First-principles data

PBE0-D3(BJ)//ωB97X-D3(BJ) predicts that the gas-phase dissociative ionization e⁻ + SiF4(thf) → SiF4 + THF⁺ + 2 e⁻ (thf: tetrahydrofuran) (remark: not checked against measurements) has a thermodynamic threshold (T = 0 K) of 9.26 eV.
transition-state theory on r²SCAN+rVV10 gives the reaction O-H* + Hf(NMe2)4 → O-Hf(NMe2)3* + HNMe2 (Hf(NMe2)4 = tetrakis(dimethylamido)hafnium) at a full inhibitor layer of pivalic acid (bound by tBuCOOH + OH* → C5H9O2* + H2O; 3.3 per nm²), less one molecule per cell, on a-HfO₂ (6.7 OH/nm²) (1.19 nm² slab cell, gas phase at 10 Pa) (remark: not checked against measurements; one patch of a glass that a learned potential made; with estimated vibrations) a log10(net TOF / s⁻¹) at 150 °C, without competing reactions of -7.3, a log10(net TOF / s⁻¹) at 250 °C, without competing reactions of -7.3 and a log10(net TOF / s⁻¹) at 350 °C, without competing reactions of -7.3.
r²SCAN+rVV10 gives β-Si₃N₄(10-10) after exchange of 3.0 N/nm² for Cl at a Cl:N ratio of 3:1, starting from the bare surface (1.32 nm² surface cell) (remark: a rebuilt layer, which a real surface needn't reach; from a provisional projection; this coverage is unstable against its neighbours, or a lower structure was missed) an average Si-N back-bond ICOHP before surface modification (bonds that stay intact, surface Si that receives 1 added Cl) of -9.72 eV and a mean ICOHP of remaining silicon–nitrogen back bonds after the modification at surface Si attached to 1 added Cl of -7.81 eV.
r²SCAN+rVV10//rev-vdW-DF2 predicts that AlH2Cp adsorbed on Al/Ni-terminated NiAl(110) (remark: the same calculation in rev-vdW-DF2 missed its lab check on binding energies; some starts fell apart, so it may be short-lived) has a Gibbs adsorption energy within the harmonic approximation at 200 °C and 10 Pa of -1.25 eV, a Gibbs adsorption energy within the harmonic approximation at 300 °C and 10 Pa of -0.99 eV and a Gibbs adsorption energy within the harmonic approximation at 400 °C and 10 Pa of -0.74 eV.
HSE06 on r²SCAN+rVV10 geometries gives substitutional Si_Hf defect at the (010) 180° domain wall of Pca2_1 HfO₂ (defect of charge 0 at (0, 0, 0) in paraelectric parent coordinates, one per 53 Å² of wall, tetragonal pattern unreversed, polar layers unshifted, oxygen staying within its cation tetrahedron as the wall advances) (remark: not checked against measurements; the wall slides freely from some places) a largest overall uphill energy for the domain wall to get past the defect, easier of the two directions of 1.129 eV and an overall energy barrier for the domain wall to pass the defect, harder direction of 1.129 eV.
PBEsol predicts that wz-AlN with a cation-site Lu concentration of 33.3% (single-domain (0001) epitaxial film, +3% biaxial strain, alloy modeled by one Al₃₂Lu₁₆N₄₈ SQS) (remark: the same calculation in r2SCAN+rVV10 missed its lab check) has a substrate-clamped piezoelectric constant d33,f in the out-of-plane direction of 19.43 pm/V.
B2GP-PLYP-D3(BJ)//ωB97X-D3(BJ) gives gaseous MoOF⁺ (triplet, cation of: fluorooxomolybdenum) (remark: the singlet is spin-contaminated, so the true gap is probably about twice this) a singlet–triplet electronic energy gap (ES − ET) of 0.27 eV.
HISS gives Hf-site W in HfZrO₄ (Pc) (spin-polarized, total moment 0 μB at charge state +2 and 1 μB at charge state +1) (remark: such barriers missed their lab check, and real ones can be far lower) a Marcus-theory energy barrier to electron capture, initial charge +2 of 0.97 eV.
scalar-relativistic LDA predicts that an isolated neutral H–Al atom pair (lowest electronic state found, classical scattering, repulsive part of the potential, vs. center-of-mass energy) (remark: not checked against measurements) has a momentum-transfer cross section at 100 eV of 0.636 Å², a momentum-transfer cross section at 300 eV of 0.225 Å² and a momentum-transfer cross section at 1000 eV of 0.0631 Å².
r2SCAN gives an O atom (bonded to 2 In and 1 Ga at 1.88 to 2.32 Å) in amorphous In-Ga oxide (In:Ga = 1:1) (defect-free, quenched sample 1) (remark: such values missed their lab check; a learned potential made the glass) an oxygen-17 quadrupolar coupling C_Q of 4.77 MHz and a η (EFG) of 0.33.
r2SCAN predicts that a Ga atom (neighbours O at 1.86, 1.99, 1.99 and 2.17 Å; H at 1.63 Å; nearest metal Zn at 2.91 Å; 1.63 Å from the defect) at interstitial H (charge -1; as H on metal; nearest metals Ga at 1.6 Å, Zn at 1.8 Å, Zn at 2.8 Å, Ga at 2.9 Å and Ga at 2.9 Å) in a-Ga-Zn-O (cation ratio Ga:Zn = 1:2) (remark: not checked against measurements; a learned potential made the glass; usually not the lowest form at this charge; without the cell's charged background, about 0.2 eV higher per unit of positive charge; with the core hole its sign may differ) has an initial-state Ga 1s core-level shift (CLS) from the mean Ga binding energy in the defect-free film of 0.22 eV and a ΔEB(Ga 1s, initial state) with respect to the same site in the defect-free cell of -0.01 eV.
r²SCAN+rVV10 gives the tetragonal (P42/nmc) phase of ZrO₂ doped with Cr on 6.25% of cation sites, with 1.56% of the O sites vacant for charge compensation (zero external stress, random alloy modelled by one Zr₃₀Cr₂O₆₃ SQS) (remark: not checked against measurements) a shortest edge length of the pseudo-cubic unit cell of 5.078 Å, a bpc (apc ≤ bpc ≤ cpc) of 5.080 Å and a longest edge of the pseudocubic cell of 5.195 Å.
r²SCAN + one-dimensional multiphonon theory with HSE06 coupling gives a F interstitial defect in InGaZnO₄ (P2/m) (cation-ordered cell, M = 1 μB at charge 0, M = 0 μB at charge -1) (remark: from an extrapolated curve; other routes probably dominate; such values missed their lab check badly, and real capture can be far faster) a direct multiphonon hole capture cross-section at 300 K, charge state -1 of 5.8e-18 cm².
PBEsol gives the V adatom on Al-terminated D022 Al3V(001) (ideal cut, lowest-energy termination) (remark: the same calculation in r2SCAN missed its lab check on pure metals' adatoms; its lowest form is V on Al's site plus Al adatom; may not be converged with the cell's size; uses lower magnetic states in which it wasn't relaxed; this ideal face wouldn't be stable in equilibrium) a migration energy barrier of 1.98 eV, a sum of formation and migration energies for diffusion, stoichiometric composition at 300 °C of 3.15 eV and a saddle-point energy relative to the unreconstructed defect of 0.68 eV.
harmonic transition-state theory on optB88-vdW//rev-vdW-DF2 predicts that the ring opening of adsorbed cyclo[BBB] to adsorbed BBB on Ir(111) (remark: the same calculation in rev-vdW-DF2 missed its lab check on barriers; no saddle, as the path falls straight to the products; a reactant or product has no intact minimum) has a log10(k_rev/s⁻¹) at 300 °C of 3.2.
PBE0-D3(BJ) on r²SCAN+rVV10 geometries gives one Ne atom in Al₂O₃ with an amorphous structure (at one cell's limiting aperture, a ring window of 4 Al and 4 O atoms, centered 1.62 Å from the closest atom of the undeformed glass, nearest contact Ne–O 2.19 Å) (remark: not checked against measurements; a learned potential made the glass; bonds of the glass change) a percolation barrier for permeation through the glass, measured from the free gas of 2.96 eV and a migration energy Em (deepest site to the peak of the lowest-barrier path across the glass) of 2.57 eV.
RPBE//r²SCAN+rVV10 predicts that the reaction C6H6N* + H2 → aniline + H* at a full inhibitor layer of aniline (bound by aniline → C6H6N* + ½ H2; 5.4 per nm²) on bare Cu(111) (1.48 nm² cell) (remark: r2SCAN+rVV10 missed its lab check on layers' densities and losses) has a ΔEr for forming the adsorbed products from the non-interacting reactants of -0.38 eV, an overall reaction energy, separated reactants to separated products of -2.15 eV, a net reaction energy with reactants and products at infinite separation and the surface annealed of -2.49 eV and a reaction energy for desorption of the gaseous product of -1.77 eV.
CCSD(T)//ωB97X-D3(BJ) gives gaseous ZrMeCl (name: chloro(methyl)zirconium) (remark: not checked against measurements) a negative-ion vertical detachment energy of 1.25 eV.
r²SCAN-D4//ωB97X-D3(BJ) gives the gas-phase dissociative electron attachment e⁻ + V(O)Me3 → VMe3 + O⁻ (remark: not checked against measurements) a thermodynamic threshold (T = 0 K) of 5.64 eV.
r²SCAN+rVV10 gives a Si atom (in H7NSi3; bonded to 2 H and N, and to Ti of the surface) of reacted trisilylamine (split into H8NSi3 (on Si and Ti) and H (on Si and Ti)) on bare C54-TiSi2(001) (coverage 0.64 per nm²) (remark: the thin slab distorts; the surface is metastable, as it has a lower form; other products may be lower) a silicon–hydrogen bond length of 1.50 Å, a silicon–nitrogen bond length of 1.93 Å, an adsorbate–substrate bond distance d(Si–Ti) of 2.56 Å and a height relative to the topmost heavy atom of the surface before adsorption of 2.0 Å.
r2SCAN predicts that a Ge dangling bond back-bonded to three Ge atoms near the GeO₂/Ge(001) interface (1.5 Å into the Ge from interface 2, total charge 0, reaction: Ge• + HF → Ge-F + H) (remark: one path at one site in one model; the released atom ends up bonded, not free; more than one step, with one saddle converged; the reactants have a lower arrangement; not checked against measurements) has a forward activation energy of 1.15 eV.
rev-vdW-DF2 gives the reaction Al(C2H5)(Cp)* → Al(Cp)* + C2H5* on Al/Co-terminated CoAl(110) (remark: this method puts whole depositions too far uphill) a ΔE_rxn (species adsorbed separately) of 0.38 eV.
harmonic transition-state theory on RPBE//rev-vdW-DF2 gives the reaction AlH(hfac)* → Al(hfac)* + H* on Al-terminated θ-CuAl2(001) (hfac: hexafluoroacetylacetonate) (remark: the saddle has no imaginary mode on a rigid slab) a log10 of the rate constant of the forward reaction in s⁻¹ at 200 °C of 4.7, a log10 of the rate constant of the forward reaction in s⁻¹ at 300 °C of 6.1, a log10 of the rate constant of the forward reaction in s⁻¹ at 400 °C of 7.2 and a lg(k_rev/s⁻¹) at 300 °C, site-normalised, unit coverages of 12.4.
transition-state theory on r²SCAN+rVV10 predicts that the reaction SiH3* → SiH2* + H* (further dissociation; following SiH4 → SiH3* + H*; the grafted Si is bonded to three Rh of the surface) on pristine Rh(111) surface (0.99 nm² surface cell) (remark: not checked against measurements; a higher saddle may lie on the way; a ligand had already left the adsorbed group, unlike in the equation; r2SCAN+rVV10's magnetism here may be an artefact; the starting fragment isn't quite the equation's) has a common logarithm of the reaction rate constant over the barrier (s⁻¹) at T = 100 °C of 8.4, a common logarithm of the reaction rate constant over the barrier (s⁻¹) at T = 200 °C of 9.5, a common logarithm of the reaction rate constant over the barrier (s⁻¹) at T = 300 °C of 10.3 and a common logarithm of the reaction rate constant over the barrier (s⁻¹) at T = 400 °C of 10.8.
r²SCAN-D4//ωB97X-D3(BJ) predicts that the gas-phase ion-pair formation e⁻ + ReO2(NMe2) → ReO2⁻ + NMe2⁺ + e⁻ (remark: not checked against measurements; a ground state's spin is unsure; the ion is taken intact, though it has a lower isomer) has a thermodynamic threshold (T = 0 K) of 10.67 eV.
r²SCAN ΔSCF on r²SCAN+rVV10 geometries predicts that a surface In atom (bonded to 3 P; 0.7 Å below the surface's top heavy atom; one of 6 alike) of bare (110) face of InP has an In 3d5/2 core-level shift with respect to the substrate line of 0.29 eV, an initial-state In 3d5/2 chemical shift referenced to the substrate signal of 0.17 eV and an In 3d5/2 final-state shift vs. the substrate line of 0.12 eV.
r2SCAN predicts that interstitial O next to interstitial O in zinc-blende SiGe (F-43m) (an ordered alloy, charge 0) (remark: such values missed their lab check; one k-point can split like atoms by about 0.3 eV) has a Ge 2p initial-state CLS (binding-energy scale, perfect-crystal reference) of one atom at a distance of 2.1 Å from the defect centre of 0.09 eV, a Ge 2p initial-state CLS (binding-energy scale, perfect-crystal reference) of one atom at a distance of 2.9 Å from the defect centre of -0.36 eV, a Ge 2p initial-state CLS (binding-energy scale, perfect-crystal reference) of one atom at a distance of 3.0 Å from the defect centre of -0.37 eV, a Ge 2p initial-state CLS (binding-energy scale, perfect-crystal reference) of one atom at a distance of 3.1 Å from the defect centre of 0.16 eV, an initial-state chemical shift of the Ge 2p binding energy with respect to the defect-free host, averaged over 2 atoms located 4.3 Å from the center of the defect of 0.01 eV and a Ge 2p initial-state CLS (binding-energy scale, perfect-crystal reference) of one atom at a distance of 5.6 Å from the defect centre of -0.25 eV.
harmonic transition-state theory on RPBE//rev-vdW-DF2 gives the decomposition of surface-bound AlHCl to surface-bound AlH and chlorine adatom on W(110) a log10 of the rate constant of the forward reaction in s⁻¹ at 200 °C of 2.6, a log10 of the rate constant of the forward reaction in s⁻¹ at 300 °C of 4.3, a log10 of the rate constant of the forward reaction in s⁻¹ at 400 °C of 5.4 and a lg(k_rev/s⁻¹) at 300 °C, site-normalised, unit coverages of 8.5.
r2SCAN predicts that As-site Se in cubic BAs (F-43m) has a net atomic charge of Se from Bader analysis, defect charge state +1 of -0.70 e.
r²SCAN on HSE06 geometries gives Ge-site B in α-quartz GeO₂ (charge 0, spin 1/2, about C1 symmetry, nucleus: Ge with 4 O at 1.74 Å, 4.43 Å from the atom with the most spin) (remark: the isotropic part lacks core polarization) an isotropic component of the germanium-73 hyperfine tensor of 0.88 MHz and a ⁷³Ge axial hyperfine parameter b (defined by A∥ = a + 2b) of -0.03 MHz.
r2SCAN gives dissolved Cu in RuTi (Pm-3m) (rich limits set by the pure elements or spontaneous vacancies, ignoring other compounds) (remark: this method missed its lab check; this route is in doubt) an equilibrium Ea for Ru-vacancy-assisted diffusion from the ground-state site, Ru-rich of 8.40 eV and an equilibrium activation energy Q for diffusion via Ru vacancies in the Ti-rich limit, measured from its lowest-energy site of 5.21 eV.
a collision-limit estimate on PBE0-D3(BJ) predicts that the gas-phase reaction GeMe2F2 → GeMe2F + F (remark: not checked against measurements) has an upper limit of log10 k∞ (k∞ in s⁻¹) at 200 °C of -42.1, an upper limit of log10 k∞ (k∞ in s⁻¹) at 300 °C of -31.6 and an upper limit of log10 k∞ (k∞ in s⁻¹) at 400 °C of -24.3.